First-principles data

When ZnCoMn₂ (space group #99) is calculated with r2SCAN, the density of states N(E) averaged over approximately E_F ± 0.2 eV is 0.743 states/eV per atom, the average electron speed at the Fermi level is 2.688 10⁵ m/s, the degree of spin polarisation around E_F is -49.41 % and the maximum local spin moment is 3.960 μB. We ran r2SCAN on Zn₂Mg₃Ca₃ (space group #189) and found that its density of states N(E) averaged over approximately E_F ± 0.2 eV is 0.660 states/eV per atom. We ran r2SCAN on Zn₃Pd₂ (space group #164) and found that its density of states N(E) averaged over approximately E_F ± 0.2 eV is 0.348 states/eV per atom. When La₃As₂Bi (space group #164) (with the lattice vectors of Y₃As₂Bi) is calculated with rMS-RPBEl, the density of states N(E) averaged over approximately E_F ± 0.2 eV is 0.251 states/eV per atom. When Zr2AgAuZn2 (space group P-6m2) (at 5 GPa) is calculated with r2SCAN, the density of states N(E) averaged over approximately E_F ± 0.2 eV is 0.512 states/eV per atom. When HfSc₂Zn (space group #123) is calculated with HSE06, the density of states N(E) averaged over approximately E_F ± 0.2 eV is 0.640 states/eV per atom and the average electron speed at the Fermi level is 3.051 10⁵ m/s. We ran HSE06 on TiCu3Al2 (space group P4/mmm) and found that its density of states N(E) averaged over approximately E_F ± 0.2 eV is 0.260 states/eV per atom, its degree of spin polarisation around E_F is -0.81 % and its maximum local spin moment is 0.803 μB. We ran vdW-DF2 on TiHf₂Te₆ (space group #164) (ε_biax = -1% in the (0001) plane) and found that its density of states N(E) averaged over approximately E_F ± 0.2 eV is 0.365 states/eV per atom. We ran HSE06 on CaAuSi2 (space group P63/mmc) and found that its density of states N(E) averaged over approximately E_F ± 0.2 eV is 0.212 states/eV per atom. We ran PBEsol+U+SOC on Heusler InPd₂Gd (biaxially strained by +2% in the (001) plane, cell otherwise fixed) and found that its density of states N(E) averaged over approximately E_F ± 0.2 eV is 0.582 states/eV per atom, its maximum local spin moment is 6.883 μB and its maximum absolute site-resolved orbital moment m_orb is 0.002 μB. We ran LDA on YNiHgSn2 (space group I-4m2) and found that its density of states N(E) averaged over approximately E_F ± 0.2 eV is 0.319 states/eV per atom. We ran WC on Sc₃Se₂Te₂ (space group #12) and found that its density of states N(E) averaged over approximately E_F ± 0.2 eV is 0.424 states/eV per atom. We ran HSE06 on Ni₅Nb (space group #65) and found that its density of states N(E) averaged over approximately E_F ± 0.2 eV is 0.464 states/eV per atom. We ran r2SCAN on rhombohedral Sb (space group R-3m) (+1% biaxial strain in the (11-20) plane, other dimensions held) (remark: doubtful: the k-mesh, or the interpolation on it, may be too coarse) and found that its density of states N(E) averaged over approximately E_F ± 0.2 eV is 0.052 states/eV per atom. We ran LDA on Al₂RhRu₂Ti (space group #65) ([010] axis strained uniaxially by +2.4%) and found that its density of states N(E) averaged over approximately E_F ± 0.2 eV is 0.416 states/eV per atom. When CoRh₂Mo₃ (space group #187) is calculated with LDA, the density of states N(E) averaged over approximately E_F ± 0.2 eV is 1.006 states/eV per atom, the degree of spin polarisation around E_F is -5.74 % and the maximum local spin moment is 0.395 μB. When AuAg₂ (space group #139) (ε_biax = +2% in the (001) plane) is calculated with SCAN, the density of states N(E) averaged over approximately E_F ± 0.2 eV is 0.262 states/eV per atom, the average electron speed at the Fermi level is 12.26 10⁵ m/s, the strain energy per atom is 3.178 meV atom⁻¹ and the ⟨σ_∥⟩ (tension positive) is 1.515 GPa. We ran r2SCAN-L on AlPd₆Ta (space group #123) and found that its density of states N(E) averaged over approximately E_F ± 0.2 eV is 0.164 states/eV per atom. We ran PBEsol on WCo2Ni (space group P4/mmm) and found that its density of states N(E) averaged over approximately E_F ± 0.2 eV is 0.524 states/eV per atom, its average electron speed at the Fermi level is 2.366 10⁵ m/s, its VRH shear modulus G is 149.3 GPa, its aggregate Young's modulus Y (VRH) is 383.7 GPa, its C11 is 443.6 GPa and its C12 is 210.5 GPa. When Ru₂LaGeP (space group #107) (biaxially strained by +2% in the (001) plane, cell otherwise fixed) is calculated with r2SCAN+D3(BJ)-ATM, the density of states N(E) averaged over approximately E_F ± 0.2 eV is 0.407 states/eV per atom, the strain energy per atom is 16.80 meV atom⁻¹ and the ⟨σ_∥⟩ (tension positive) is 7.280 GPa. When CaO₂ (space group #141) is calculated with r2SCAN (remark: doubtful), the density of states N(E) averaged over approximately E_F ± 0.2 eV is 0.054 states/eV per atom. We ran rev-vdW-DF2 on AgLiAu₆ (space group #65) and found that its density of states N(E) averaged over approximately E_F ± 0.2 eV is 0.287 states/eV per atom. We ran TASK on ordered SnSe₀.₅Te₀.₅ (space group #59) and found that its density of states N(E) averaged over approximately E_F ± 0.2 eV is 0.067 states/eV per atom. We ran AM05 on Zn₂AgCu (space group #225) (with the lattice vectors of PdAgZn₂) and found that its density of states N(E) averaged over approximately E_F ± 0.2 eV is 0.241 states/eV per atom and its average electron speed at the Fermi level is 14.04 10⁵ m/s.